Crystal; Symmetry; Case; Theory; Remark; Result
amorphous InZnO_x (In/Zn = 1/5); -; O atom (neighbours Zn at 1.88 Å (which has 4 O), Zn at 1.94 Å (5 O), Zn at 1.98 Å (4 O), Zn at 2.01 Å (4 O)), pristine structure from quench run 4, 1 eV line broadening, absolute energy scale set by the measured peak of ZnO; r2SCAN with a full core hole; "not checked against measurements; a learned potential made the glass"; "O K-edge absorption intensity at the top of peak 1 of 4 (as a cross section) 0.83 Mb; cross section at the 2nd of 4 maxima in the O K-edge NEXAFS 0.95 Mb; O K-edge XANES peak cross-section (peak 3 of 4) 0.77 Mb; absolute height of the 4th of 4 oxygen K-edge XAS peaks 0.40 Mb"
(001)-oriented polar orthorhombic Hf₀.₅Zr₀.₅O₂ (space group Pca2_1) between short-circuited (0001)-oriented titanium electrodes; -; 8-cation-layer ordered-alloy film, hcp Ti coherently strained to it, single domain, atomically abrupt interfaces, cubic fluorite as the polarization reference; r2SCAN+rVV10; not checked against measurements; "lower principal misfit strain in the electrode fitted to the film (+ tensile, − compressive) 3.2 %; first principal strain ε1 of the electrode lattice-matched to the film (tension positive) 3.5 %"
NbC; Fm3̄m, cubic; Sc diffusing by the vacancy mechanism, Nb-site substitutional–vacancy pair, vacancy also on the Nb site; optB86b-vdW on r2SCAN geometries; not checked against measurements; vacancy–solute binding energy, positive for attraction -0.07 eV
wurtzite AlN; P63mc; Mg on Al's site next to interstitial H, net spin 1 μB at charge -1 and 0 μB at charge -2; HSE06; "one charge is never the lowest (negative U); the pair isn't bound at some charges; such values missed their lab check"; "reorganization energy in charge state -1, from the optimized geometry of charge state -2 1.22 eV; Huang–Rhys factor for lattice relaxation after the charge-state change -2 → -1, evaluated in charge state -1 18; ħΩ (charge -1, -1/-2 configuration coordinate) 63 meV; reorganization energy in charge state -2, from the optimized geometry of charge state -1 1.52 eV; Huang–Rhys factor for lattice relaxation after the charge-state change -1 → -2, evaluated in charge state -2 20; ħΩ (charge -2, -1/-2 configuration coordinate) 74 meV"
amorphous In-Ga-Zn-O (In:Ga:Zn = 5:1:3); -; "O atom (bonded to 2 In and 2 Zn; to 2 In and 1 Zn without the defect; 2.51 Å from the defect) at an O vacancy holding two H (charge 0; as two H on metals; the missing O was bonded to 2 In and 2 Zn; nearest metals In at 2.1 Å, Zn at 2.3 Å, In at 2.4 Å, Zn at 2.6 Å and Zn at 3.7 Å)"; r2SCAN; "such values missed their lab check; a learned potential made the glass"; "¹⁷O QCC (C_Q) 2.43 MHz; EFG asymmetry parameter η 0.57"
the reaction MoO2F2* → MoO2F* + F* on Mo(110) precovered with 7.1 CH3 per nm²; -; 1.12 nm² cell; harmonic transition-state theory on optB88-vdW//rev-vdW-DF2; "the same calculation in rev-vdW-DF2 missed its lab check on clean surfaces' barriers; the barrier may be too high, as the path starts above the reactants' lowest state; the saddle has no imaginary mode on a rigid slab; may be too fast, as any rise to the separated fragments isn't counted"; "base-10 logarithm of the forward reaction rate constant in s⁻¹ at 200 °C 3.1; base-10 logarithm of the forward reaction rate constant in s⁻¹ at 300 °C 4.8; base-10 logarithm of the forward reaction rate constant in s⁻¹ at 400 °C 6.0; log10(sr) at 300 °C, with sr the reactive sticking coefficient without blocking by the layer 0.0"
normal Si-O bond near the interface of a-Y₂O₃ on a-SiO₂; -; 0.7 Å into the amorphous SiO2 from interface 1, total charge 0, reaction: among the atoms of Si-O + a free H atom, a step that breaks Y-O, Y-O and Si-O and forms Y-O, Y-O, Y-O and O-H; RPBE; "one path at one site in one model; an end point may not be fully relaxed; may include a change elsewhere in the stack; not checked against measurements"; total-energy change from initial to final state -0.62 eV
AuAl₂; Fm3̄m, cubic; Br hopping between interstitial positions, p(HBr) = p(H₂) = 1 bar, assuming a dilute solution and no compound formation; PBEsol + harmonic transition-state theory on rescaled r2SCAN geometries and vibrations; "not checked against measurements; the lowest interstitial has a host atom off its site, which may take a high barrier to reach; in the undisturbed crystal it would dissolve less, bind to vacancies much more strongly and perhaps move faster; the barrier differs much at the rougher settings that chose the path; reaching this path from the most stable site may cost more"; "log10 permeability in atoms/(m·s) at 100 °C -35.3; log10 permeability in atoms/(m·s) at 400 °C -11.9; log10 permeability in atoms/(m·s) at 800 °C -0.9"
Langmuir–Hinshelwood step NbBr₅* + Si* → NbBr₄* + SiBr* on Si-precovered (13.7 Si per nm²), Si-terminated NbSi₂(101̄2); -; 1.53 nm² surface supercell; rev-vdW-DF2; "this method missed its lab check on clean surfaces' barriers; the surface itself rearranges; the layer has a lower arrangement that the search missed"; ETS − EIS, with the reactants adsorbed separately as the initial state 0.80 eV
4H-SiC; P6₃mc, hexagonal; nearest-neighbor O_{C}–Ge_{Si} pair, 4H polytype, charge +1, spin 1/2, on the hexagonal site of C and the quasi-cubic site of Si, about Cs symmetry, nucleus: Si with 4 C at 1.86 to 1.89 Å, 2.96 Å from the atom with the most spin; r2SCAN on HSE06 geometries; the isotropic part lacks core polarization; "isotropic hyperfine constant a(²⁹Si) -17.9 MHz; A_dip(²⁹Si) (A∥ = A_iso + 2A_dip) -1.87 MHz"
elementary step *CH₃OH → *CH₃O + *H on Rh(211) in the presence of 1.7 adsorbed MeCp per nm²; -; 1.78 nm² surface supercell; RPBE//rev-vdW-DF2; "the layer has a lower arrangement that the search missed; any barrier to entering the layer is left out"; apparent activation barrier, referenced to the gas-phase reactant 0.60 eV
OH-terminated α-Al₂O₃(0001) with 15.3 bridging OH nm⁻²; -; gain peak (mostly the O-H stretch of weakly hydrogen-bonded OH bonded to two Al) in the infrared difference spectrum (after less before, reacting groups only, field normal to the surface, 20 cm-1 line width) of the step O-H* + HfI4 → O-HfI3* + HI, 1.4 nm² supercell; r2SCAN+rVV10; "not checked against measurements; the product may have lower forms"; per-cell gain in infrared absorption intensity, given as that of one equally tall line 130 km/mol